Simulation summary

vacuum-separated Hf$_{0.5}$Zr$_{0.5}$O$_{2}$ (112) slab containing 3 cation planes and constructed from the tetragonal structure (space group P42/nmc), hafnium and zirconium occupying alternate planes, nothing adsorbed, symmetry not allowed to lower, indexed using cell edges of 3.6, 3.6 and 5.2 Å | r2SCAN+rVV10 (remark: not checked against measurements; keeps its phase only while its symmetry is held; the k-mesh can miss a band edge) | two-surface average ionization energy (IE) 5.97 eV | depth of the conduction band minimum below the vacuum level, averaged over both faces 2.16 eV | theoretical electronic band gap (counting any surface states) 3.81 eV
polar o-phase (Pca21) Hf$_{0.5}$Zr$_{0.5}$O$_{2}$ (100) film with 6 layers of metal ions and vacuum on both sides, polar axis c, Hf and Zr in alternate planes, 1×2 cell, bare, doped with 2 La for Hf and 1 O vacancy per 51 Å² cell, dopants in the outermost cation layer at the face with the lower vacuum level before doping | r2SCAN on r2SCAN+rVV10 geometries (remark: the same calculation in r2SCAN+rVV10 missed its lab check; the doped film is only metastable; the doped film is only metastable with the dopants in the middle) | dopant segregation energy (mid-film reference, negative when segregation is favored) -1.297 eV per La
amorphous SiO2 with 4.1 OH per nm², reaction O-H* + (O)2Hf(C5H5)(NMe2)* → (O)3Hf(C5H5)* + HNMe2 (later ligand exchange; following O-H* + HfCp(NMe2)3 → O-Hf(C5H5)(NMe2)2* + HNMe2 and then O-H* + O-Hf(C5H5)(NMe2)2* → (O)2Hf(C5H5)(NMe2)* + HNMe2; the grafted Hf is bonded to two O of the surface), 1.45 nm² cell | r2SCAN+rVV10 (remark: one patch of a glass that a learned potential made) | ZPE correction to the barrier -0.07 eV
a-In–Ga–Zn–O with cation ratio In:Ga:Zn = 3:1:2, O atom (bonded to 1 In, 1 Ga and 2 Zn; 2.79 Å from the defect) at an O vacancy (charge +2; the missing O was bonded to 1 In and 3 Zn; nearest metals Zn at 2.2 Å, In at 2.3 Å, Zn at 2.5 Å, Zn at 2.5 Å and Zn at 3.4 Å) | LAK on r2SCAN geometries (remark: such values missed their lab check; a learned potential made the glass) | ¹⁷O C_Q 2.21 MHz
a-InGaZnO$_{4}$, O atom (bonded to 2 In and 1 Ga at 1.83 to 2.21 Å), defect-free, melt-quenched sample 8 | r2SCAN (remark: such values missed their lab check; a learned potential made the glass) | ¹⁷O C_Q -5.01 MHz | asymmetry parameter η of the electric field gradient tensor 0.69
gas-phase reaction Ca(iPr-fmd)2 → Ca(iPr-fmd) + iPr-fmd, iPr-fmd: N,N'-diisopropylformamidinato | a collision-limit estimate on PBE0-D3(BJ) (remark: not checked against measurements) | common logarithm of an upper bound on the high-pressure-limit rate constant in s⁻¹ at 200 °C -26.6 | common logarithm of an upper bound on the high-pressure-limit rate constant in s⁻¹ at 300 °C -18.3 | common logarithm of an upper bound on the high-pressure-limit rate constant in s⁻¹ at 400 °C -12.4
hydrogenated amorphous silicon carbonitride (SiCN:H) with 39% H (modelled as Si36N22C28H54), reaction Si-H + CH3OH → Si-OCH3 + H2 of one molecule with one Si-H bond, at one 1.49 Å bond picked for a low transition state, with the attacked Si bonded to 1 H, 2 N and 1 C, and the leaving H to 1 Si | r2SCAN+rVV10 (remark: this method missed its lab check on reaction energies; the glass is a bond-switching model) | Gibbs free energy of reaction at 25 °C with the byproduct released to the gas phase and each gas at 1 bar -1.08 eV | Gibbs free energy of reaction at 400 °C with the byproduct released to the gas phase and each gas at 1 bar -0.89 eV | Gibbs free energy of reaction at 900 °C with the byproduct released to the gas phase and each gas at 1 bar -0.68 eV
wz-GaN with a cation-site In concentration of 8.33%, (0001)-oriented film at 0% biaxial strain, single Ga$_{44}$In$_{4}$N$_{48}$ special quasirandom structure | LDA (remark: not checked against measurements) | c-axis longitudinal acoustic velocity with piezoelectric stiffening 7.86 km/s
Mo(321) with adsorbed MoCl$_{5}$ | optB88-vdW//rev-vdW-DF2 (remark: the same calculation in rev-vdW-DF2 missed its lab check; some starts fell apart, so it may be short-lived) | binding energy to the surface (negative if bound) -6.90 eV | E$_{f}$ [reference phases: Mo(s), HCl(g), H$_{2}$(g)] -7.92 eV
reaction of the silicon oxynitride model cluster Si(NHSiH$_{3}$)(OSiH$_{3}$)(OH)-OSiH$_{3}$ with aqueous OH⁻ to break the Si–O bond, associative pathway, 3 additional explicit waters, etchant concentration 1 mol/L | ωB97M-V/C-PCM//B3LYP-D4 (remark: this method missed its lab check) | Gibbs free energy of the reactant complex relative to the separated reactants at 25 °C -10.1 kJ/mol | ΔG‡(TS1) vs. separated reactants (Si–O formation + H transfer, 25 °C) 33.6 kJ/mol | Gibbs free energy of the intermediate (adduct) relative to the separated reactants at 25 °C -4.6 kJ/mol | Gibbs energy of the Si–O cleavage transition state (TS2) at 25 °C measured from the reactants at infinite separation 22.6 kJ/mol | relative free energy of the product complex (PC) at 25 °C, with the sum of the isolated reactants set to zero -12.7 kJ/mol
P–Sr pair (neutral atoms, isolated), lowest-lying state found, central collision (b = 0), energy in the centre-of-mass frame | scalar-relativistic MP2 (remark: not checked against measurements) | apsis of the collision at 1000 eV 0.523 angstrom | apsis of the collision at 3000 eV 0.3461 angstrom
CH$_{3}$OH* → CH$_{3}$O* + H* on Al/Rh-terminated RhAl(110) | optB88-vdW//rev-vdW-DF2 (remark: the same calculation in rev-vdW-DF2 missed its lab check) | barrier height from the adsorbed reactant to the transition state 0.50 eV | transition-state energy relative to the gas-phase reactant -0.25 eV
a-In–Ga–Zn–O with cation ratio In:Ga:Zn = 1:3:2, O atom (bonded to 2 Ga and 1 Zn; 3.80 Å from the defect) at an O vacancy (charge +2; the missing O was bonded to 1 Ga and 2 Zn; nearest metals Zn at 2.4 Å, Zn at 2.6 Å, Ga at 2.8 Å, Ga at 3.4 Å and Ga at 3.4 Å) | r2SCAN (remark: not checked against measurements; a learned potential made the glass; without the cell's charged background, about 0.2 eV higher per unit of positive charge; with the core hole its sign may differ) | O 1s binding energy shift in the initial-state approximation, relative to the O mean in the pristine film 0.15 eV | O 1s BE shift (initial state only, same atom, defective minus pristine) 0.25 eV
a-InGaO (In:Ga = 3:1), Ga atom (neighbours O at 1.78, 1.83, 1.87 and 1.88 Å; nearest metal In at 3.01 Å), defect-free, melt-quenched sample 4 | LAK ΔSCF on r2SCAN geometries (remark: not checked against measurements; a learned potential made the glass) | ΔBE(Ga 2p) relative to the Ga mean in the defect-free film 0.04 eV
polar orthorhombic (Pca21) Hf0.5Zr0.5O2 with Ca on 6.25% of the cation sites and compensating vacancies on 3.12% of the O sites, (111) film at 0% biaxial strain, one quasi-random Hf15Zr15Ca2O62 cell | r2SCAN+rVV10 | ECN of Ca 5.9 | mean Ca bond length 2.309 angstrom | ECN of Hf 6.6 | mean Hf bond length 2.125 angstrom | ECN of Zr 6.5 | mean Zr bond length 2.139 angstrom
Σ9 (221)[1-10] symmetric tilt grain boundary in CsCl-type NiAl, uniaxial strain along the GB normal at 0 K with no lateral strain, 56-site bicrystal supercell, shortest dimension 4.0 Å, 14 Å between GBs, E$_{cut}$ = 450 eV, zero strain at the clean bicrystal length, positive in tension | r2SCAN (remark: a lower structure of the boundary may exist) | σ$_{nn}$(ε = 18%) 22.2 GPa | σ$_{nn}$(ε = 19.5%) 22.4 GPa | σ$_{nn}$(ε = 20.25%) 22.6 GPa